| compound | symmetry | system | theory | remark | result |
|---|---|---|---|---|---|
| V2AuS4 | #44 | neutral gold monovacancy, 35-atom cell, μi = μi(pure element) | GGA-PBEsol | - | E_form 0.34 eV |
| Ti3Pt2Si3 | #63 | niobium at the titanium position (15-fold site), sublattice concentration 1/18 | GGA-PBEsol | - | substitution energy E_sub 0.35 eV |
| Ag3Cu | #187 | - | PET-OMAD-S (machine-learned potential) | - | lowest zone-centre optic mode frequency (negative when imaginary) 51.75 cm^-1 |
| CuCo2As2O8 | #2 | (001) face, thickness t = 18.7 Å | r2SCAN+rVV10 | - | total magnetic moment per atom 0.54 Bohr magnetons per atom |
| TiPt3Te8 | #164 | neutral titanium antisite on the platinum site (site 1 of 2), 36-atom supercell | HSE06+D3(BJ) | - | D(E) averaged from about 0.4 eV below to about 0.4 eV above EF 0.382 states/eV per atom |
| U4Ir4GaSn | #83 | - | MACE-MPA-0 (machine-learned potential) | - | bulk modulus B0 145 GPa |
| Hf3Zr3TiN8 | #166 | neutral zirconium antisite on the hafnium site, 30-atom cell, μi = μi(pure element) | r2SCAN+SOC | doubtful: it includes the strain energy of another functional's geometry | E_form 0.04 eV |
| WMoCr | #156 | (11-20) face, thickness t = 8.6 Å | GGA-PBEsol | - | D(E) averaged from about 0.2 eV below to about 0.2 eV above EF 0.954 states/eV per atom |
| ZrNiCuAl | #216 | (110) face, thickness t = 6.5 Å | r²SCAN | - | γ_surf 1.89 J/m² |
| TaIrSi | #62 | neutral interstitial carbon, 24-atom supercell | r2SCAN+SOC | - | D(E) averaged from about 0.4 eV below to about 0.4 eV above EF 0.314 states/eV per atom |
| Cs2CaCdI6 | P-3m1 | - | r²SCAN | - | volume 45.2 Å³/atom |
| Pt4Cu3 | #139 | (100) face, thickness t = 6.8 Å | HISS | - | D(E) averaged from about 0.2 eV below to about 0.2 eV above EF 0.357 states/eV per atom |
| MgNi2Ga | #123 | - | GGA-PBEsol | - | formation energy per atom -0.32 eV/atom |
| HfS3 | #11 | titanium at the hafnium position, sublattice concentration 1/8 | PET-OMat-S+D3(BJ) (machine-learned potential) | - | substitution energy E_sub 1.07 eV |
| η2-AlCu | - | gallium at the aluminum position (next to 5 Al and 6 Cu), sublattice concentration 1/15 | HSE06 | doubtful | D(E) averaged from about 0.4 eV below to about 0.4 eV above EF 0.158 states/eV per atom |
| Ga2SSe2 | Cm | neutral H interstitial, 30-atom cell | HSE06 | - | computed largest eigenvalue gap in the neighborhood of the Fermi level 1.468 eV; computed occupied-unoccupied gap 0.000 eV |
| SnCdSe2 | P4/mmm | (110) surface, 5.8 Å film | GGA-PBEsol | - | D(E) averaged from about 0.2 eV below to about 0.2 eV above EF 0.253 states/eV per atom |
| Zn5SeTe4 | I-4m2 | - | HSE06 | - | computed minimum direct band gap 2.023 eV |
| In5AlP5As | #8 | neutral aluminum antisite on the indium site (site 5 of 5), 36-atom cell, μi = μi(pure element) | GGA-PBEsol | - | E_form -0.59 eV |
| EuBi2O4Br | #123 | neutral europium antisite on the bismuth site, 32-atom cell, μi = μi(pure element) | MACE-MPA-0 (machine-learned potential) | - | E_form -3.62 eV |
| GaAl2P2Sb | #8 | (010) face, thickness t = 6.0 Å | r²SCAN | - | computed minimum direct band gap 0.729 eV |
| Ni2AuIn | I-4m2 | - | MACE-MPA-0 (machine-learned potential) | - | volume 14.8 Å³/atom |
| Cu2Ge | #129 | (100) face, thickness t = 9.2 Å | r²SCAN | - | D(E) averaged from about 0.2 eV below to about 0.2 eV above EF 0.466 states/eV per atom |
| VW4Si10 | Fmmm | neutral Si vacancy (next to 5 Si, 1 V and 4 W), 45-atom cell | r²SCAN | - | D(E) averaged from about 0.4 eV below to about 0.4 eV above EF 0.319 states/eV per atom |